Computed values

r²SCAN+rVV10 gives H2O adsorbed on Br-terminated Si(100)-(2×1) with one Br per dimer atom (coverage 0.85 per nm², intact) a Bader charge on the adsorbate (net, positive for electron loss) of -0.04 e and an adsorption-induced change in vacuum level, ΔE_vac of -0.19 eV.
rev-vdW-DF2 gives IrCl adsorbed on Ir(111) precovered with 5.8 I per nm² (1.03 nm² cell) a Bader charge on the adsorbate (net) of -0.34 e, an adsorption-induced work function change of 0.57 eV and a maximum harmonic vibrational wavenumber of the adsorbate of 289 cm-1.
r²SCAN+rVV10 predicts that SiHCl3 adsorbed on Mo(110), with half a layer of O in threefold hollows (2×1) (coverage 0.89 per nm², intact) (remark: at best metastable, as a reacted form is lower in r2SCAN+rVV10) has a Bader charge on the adsorbate (net, positive for electron loss) of 0.01 e and a work function change upon adsorption of -0.35 eV.
r²SCAN+rVV10 gives InMe3 adsorbed on diamond(100)-(2×1), with one H on each dimer atom (coverage 0.99 per nm², intact) a Bader charge on the adsorbate (net, positive for electron loss) of -0.01 e and an adsorption-induced change in vacuum level, ΔE_vac of 0.09 eV.
r²SCAN+rVV10 gives O2 on dried a-SiO2, free OH density 1.4 × 10¹⁴ cm⁻², with strained, exposed Si (coverage 0.69 per nm², intact) (remark: one small patch, and a learned potential made the glass; the surface is metastable, as it has a lower form) a Bader charge on the adsorbate (net, positive for electron loss) of -0.01 e, an adsorption-induced change in vacuum level, ΔE_vac of 0.02 eV and an absolute Hirshfeld spin moment of the adsorbate of 1.97 μ_B.
rev-vdW-DF2 predicts that CHCCHC_ads on copper (111) has a Bader charge on the adsorbate (net) of -0.98 e, an adsorption-induced work function shift Δφ for a surface area of 0.9 nm² per adsorbate of -0.49 eV and a maximum harmonic vibrational wavenumber of the adsorbate of 3013 cm-1.
rev-vdW-DF2 predicts that Al(CH2CHCH2)(CH3) adsorbed on the Al/Ni termination of NiAl(110) has a Bader charge on the adsorbate (net) of 0.35 e, an adsorption-induced work function shift Δφ for a surface area of 0.94 nm² per adsorbate of -0.58 eV and a maximum harmonic vibrational wavenumber of the adsorbate of 3096 cm-1.
r²SCAN+rVV10 gives acetic acid adsorbed on fluorinated α-Al2O3(0001), with 15.3 bridging F per nm² (coverage 0.73 per nm², intact) a Bader charge on the adsorbate (net, positive for electron loss) of 0.01 e and an adsorption-induced change in vacuum level, ΔE_vac of -0.07 eV.
r²SCAN+rVV10 predicts that OH on unpassivated, bare Rh(111) (coverage 1.01 per nm², intact) has a Bader charge on the adsorbate (net, positive for electron loss) of -0.50 e, a work function change upon adsorption of -0.45 eV and an absolute Hirshfeld spin moment of the adsorbate of 0.00 μ_B.
rev-vdW-DF2 predicts that Al(CH3)_ads on ruthenium (10-11) has a Bader charge on the adsorbate (net) of 1.13 e, an adsorption-induced work function shift Δφ for a surface area of 0.93 nm² per adsorbate of -0.13 eV and a maximum harmonic vibrational wavenumber of the adsorbate of 3019 cm-1.
rev-vdW-DF2 predicts that CH3C(O)2CHC(CH3)O adsorbed on Ni(111) (remark: some starts fell apart, so it may be short-lived) has a Bader charge on the adsorbate (net) of -1.57 e, an adsorption-induced work function shift Δφ for a surface area of 0.85 nm² per adsorbate of -0.91 eV and a maximum harmonic vibrational wavenumber of the adsorbate of 3037 cm-1.
rev-vdW-DF2 gives OH/Al3Ti(110) (Al-terminated) a Bader charge on the adsorbate (net) of -0.96 e, an adsorption-induced work function shift Δφ for a surface area of 1.4 nm² per adsorbate of -0.18 eV and a maximum harmonic vibrational wavenumber of the adsorbate of 3572 cm-1.
rev-vdW-DF2 predicts that MoH* on Si-terminated t-MoSi2(112) has a Bader charge on the adsorbate (net) of -0.37 e, an adsorption-induced work function shift Δφ for a surface area of 1.24 nm² per adsorbate of -0.13 eV and a maximum harmonic vibrational wavenumber of the adsorbate of 1335 cm-1.
rev-vdW-DF2 gives CHCHCHCHCH adsorbed on Si-terminated CoSi2(111) a Bader charge on the adsorbate (net) of -1.72 e, an adsorption-induced work function shift Δφ for a surface area of 1.12 nm² per adsorbate of -0.55 eV and a maximum harmonic vibrational wavenumber of the adsorbate of 3056 cm-1.
r²SCAN+rVV10 gives SOCl2/hydroxylated anatase TiO2(001), terminal OH density 4.7 nm⁻² (coverage 0.78 per nm², intact) (remark: the real surface's reconstruction is left out) a Bader charge on the adsorbate (net, positive for electron loss) of 0.00 e and an adsorption-induced change in vacuum level, ΔE_vac of 0.13 eV.
r²SCAN+rVV10 predicts that atomic Cl adsorbed on 4H-SiC(0001), with one OH on each top Si atom (coverage 1.02 per nm²) (remark: a self-trapped state could be lower; the gap nearly closes, so it's sensitive to the cell and method; an idealized termination) has a Bader charge on the adsorbate (net, positive for electron loss) of -0.70 e, an adsorption-induced change in vacuum level, ΔE_vac of 1.74 eV and an absolute Hirshfeld spin moment of the adsorbate of 0.00 μ_B.
r²SCAN+rVV10 predicts that SiH3(NMe2) adsorbed on hydroxylated monoclinic HfO2(-111), with 2.3 terminal OH, 2.3 bridging OH and 2.3 H2O per nm² (coverage 0.76 per nm², intact) has a Bader charge on the adsorbate (net, positive for electron loss) of 0.24 e and an adsorption-induced change in vacuum level, ΔE_vac of -0.01 eV.
rev-vdW-DF2 predicts that Al(iPr-amd)Cl adsorbed on Al/Co-terminated CoAl(110) (iPr-amd: N,N'-diisopropylacetamidinate) (remark: the program warned about an electronic state) has a Bader charge on the adsorbate (net) of 0.50 e, an adsorption-induced work function shift Δφ for a surface area of 1.6 nm² per adsorbate of -1.01 eV and a maximum harmonic vibrational wavenumber of the adsorbate of 3067 cm-1.
rev-vdW-DF2 gives PtI adsorbed on Si-terminated PtSi(011) (axes b < a < c) a Bader charge on the adsorbate (net) of -0.89 e, an adsorption-induced work function shift Δφ for a surface area of 1.58 nm² per adsorbate of 0.30 eV and a maximum harmonic vibrational wavenumber of the adsorbate of 211 cm-1.
r²SCAN+rVV10 predicts that SF6 on θ = 0.5 ML O (threefold hollows, 2×1) on W(110) (coverage 0.88 per nm², intact) (remark: at best metastable, as a reacted form is lower in r2SCAN+rVV10) has a Bader charge on the adsorbate (net, positive for electron loss) of -0.04 e and a work function change upon adsorption of -0.14 eV.
r²SCAN+rVV10 gives SiH2(NMe2)2 adsorbed on a free monolayer of MoS2 (coverage 0.72 per nm², intact) a Bader charge on the adsorbate (net, positive for electron loss) of 0.03 e and an adsorption-induced change in vacuum level, ΔE_vac of -0.45 eV.
r²SCAN+rVV10 predicts that SiH4 on monoclinic ZrO2(001) after fluorination to 7.5 bridging F per square nanometre (coverage 0.93 per nm², intact) has a Bader charge on the adsorbate (net, positive for electron loss) of 0.05 e and an adsorption-induced change in vacuum level, ΔE_vac of -0.37 eV.
rev-vdW-DF2 gives MoO(HCl)(NH2) adsorbed on the Mo/N-terminated (001) surface of β-Mo2N (remark: some starts fell apart, so it may be short-lived) a Bader charge on the adsorbate (net) of -0.56 e, an adsorption-induced work function shift Δφ for a surface area of 1.08 nm² per adsorbate of -0.60 eV and a maximum harmonic vibrational wavenumber of the adsorbate of 3383 cm-1.
r²SCAN+rVV10 predicts that Hf(NEt2)4 adsorbed on TiN(111), with a full layer of NH in the places of the next N (coverage 0.68 per nm², intact) (remark: an idealized termination) has a Bader charge on the adsorbate (net, positive for electron loss) of 0.00 e and a work function change upon adsorption of 0.06 eV.